Computed values

MACE-MPA-0 (machine-learned potential) run on CrFeNi2 (space group P4mm) finished: shear modulus (Hill average) = 81.69 GPa, Young's modulus (Hill average) = 214.1 GPa, elastic constant C11 = 329.1 GPa, elastic constant C12 = 95.32 GPa, elastic constant C13 = 136.3 GPa, elastic constant C33 = 300.6 GPa
PET-OMat-S (machine-learned potential) run on Heusler MnCo₂Sb finished: shear modulus (Hill average) = 68.25 GPa, Young's modulus (Hill average) = 178.0 GPa, elastic constant C11 = 202.6 GPa, elastic constant C12 = 125.6 GPa, elastic constant C44 = 100.1 GPa, Poisson's ratio (Hill average) = 0.304
PET-OMat-S (machine-learned potential) run on Nb4AsP3 (space group Pmm2) finished: shear modulus (Hill average) = 100.5 GPa, Young's modulus (Hill average) = 253.2 GPa, Poisson's ratio (Hill average) = 0.261, longitudinal speed of sound in a polycrystal = 6.781 km/s, transverse speed of sound in a polycrystal = 3.858 km/s, elastic Debye temperature = 500.6 K
PET-OMat-S (machine-learned potential) run on orthorhombic yttrium scandium aluminum nitride (YSc₂AlN₄) (space group Fmmm) finished: shear modulus (Hill average) = 131.2 GPa, Young's modulus (Hill average) = 318.7 GPa, highest zone-centre vibration of the computed cell = 671.8 cm⁻¹, energy relative to the Pmm2 order = 1.222 meV/atom
PET-OMAD-S (machine-learned potential) run on 2H-AlN finished: shear modulus (Hill average) = 117.0 GPa, Young's modulus (Hill average) = 292.1 GPa, elastic constant C11 = 370.1 GPa, elastic constant C12 = 130.8 GPa, elastic constant C13 = 93.83 GPa, elastic constant C33 = 362.1 GPa; vs lab value: shear modulus 131 GPa (ceramic, average over several tests, plate impact tests), Young's modulus 300 GPa (wurtzite, ceramic), C11 410.5 GPa (single crystal, ultrasonic pulse-echo), C12 149 GPa (wurtzite, 298 K), C13 99 GPa (wurtzite, 298 K), C33 395 GPa (wurtzite)
PET-OMat-S (machine-learned potential) run on orthorhombic intermetallic FeCoPtNi (space group Pmmm) finished: shear modulus (Hill average) = 96.55 GPa, Young's modulus (Hill average) = 245.4 GPa
MACE-MPA-0+D3(BJ) (machine-learned potential) run on monoclinic Al1 Li1 Nb1 O6 Sc1 (space group Pm) finished: shear modulus (Hill average) = 49.48 GPa, Young's modulus (Hill average) = 127.4 GPa, Poisson's ratio (Hill average) = 0.288, longitudinal speed of sound in a polycrystal = 6.789 km/s, transverse speed of sound in a polycrystal = 3.706 km/s, elastic Debye temperature = 532.5 K
MACE-MPA-0 (machine-learned potential) run on monoclinic Hf1 Mo1 Se2 Te2 (space group P2/m) finished: shear modulus (Hill average) = 17.90 GPa, Young's modulus (Hill average) = 44.06 GPa, Poisson's ratio (Hill average) = 0.231, longitudinal speed of sound in a polycrystal = 2.638 km/s, transverse speed of sound in a polycrystal = 1.560 km/s, elastic Debye temperature = 174.0 K
PET-MAD-S 1.6 (machine-learned potential) run on monoclinic As5 In6 Sb1 (space group Pm) finished: shear modulus (Hill average) = 22.86 GPa, Young's modulus (Hill average) = 59.91 GPa, Poisson's ratio (Hill average) = 0.311, Vickers hardness (empirical estimate) = 3.451 GPa, longitudinal speed of sound in a polycrystal = 3.864 km/s, transverse speed of sound in a polycrystal = 2.025 km/s
PET-MAD-S 1.6 (machine-learned potential) run on cubic intermetallic LiPdGa₂ (space group Fm3̄m), at 5 GPa finished: shear modulus (Hill average) = 25.64 GPa, Young's modulus (Hill average) = 70.99 GPa, elastic constant C11 = 102.9 GPa, elastic constant C12 = 102.3 GPa, elastic constant C44 = 83.94 GPa, Poisson's ratio (Hill average) = 0.385
MACE-MPA-0 (machine-learned potential) run on orthorhombic intermetallic ZrTaAl₄ (space group Imma) finished: shear modulus (Hill average) = 71.23 GPa, Young's modulus (Hill average) = 181.4 GPa, Poisson's ratio (Hill average) = 0.273, longitudinal speed of sound in a polycrystal = 6.074 km/s, transverse speed of sound in a polycrystal = 3.394 km/s, elastic Debye temperature = 437.4 K
SevenNet-l3i5 (machine-learned potential) run on zinc-blende SiGe finished: shear modulus (Hill average) = 39.86 GPa, Young's modulus (Hill average) = 102.4 GPa, elastic constant C11 = 122.8 GPa, elastic constant C12 = 57.33 GPa, elastic constant C44 = 45.49 GPa, Poisson's ratio (Hill average) = 0.284
SevenNet-l3i5 (machine-learned potential) run on tetragonal C1 Ge3 Si2 (space group I4̄m2) finished: shear modulus (Hill average) = 33.25 GPa, Young's modulus (Hill average) = 88.87 GPa, elastic constant C11 = 119.6 GPa, elastic constant C12 = 56.83 GPa, elastic constant C13 = 83.91 GPa, elastic constant C33 = 149.3 GPa
SevenNet-l3i5 (machine-learned potential) run on rhombohedral scandium bismuth iron oxide (ScBi₂FeO₆) (space group R3) finished: shear modulus (Hill average) = 45.70 GPa, Young's modulus (Hill average) = 119.5 GPa, elastic constant C11 = 200.8 GPa, elastic constant C12 = 109.1 GPa, elastic constant C13 = 56.29 GPa, elastic constant C33 = 131.3 GPa
rev-vdW-DF2 run on rhombohedral Ge2 Sb1 Sc1 Te5 (space group R3m) finished: shear modulus (Hill average) = 15.07 GPa, Young's modulus (Hill average) = 38.83 GPa, elastic constant C11 = 66.44 GPa, elastic constant C12 = 23.52 GPa, elastic constant C13 = 17.32 GPa, elastic constant C33 = 38.13 GPa
GFN1-xTB (tight binding) run on cubic Ge1 Sn1 (space group Fm3̄m) finished: shear modulus (Hill average) = 23.66 GPa, Young's modulus (Hill average) = 65.55 GPa, elastic constant C11 = 239.8 GPa, elastic constant C12 = 23.23 GPa, elastic constant C44 = 1.78 GPa, Poisson's ratio (Hill average) = 0.386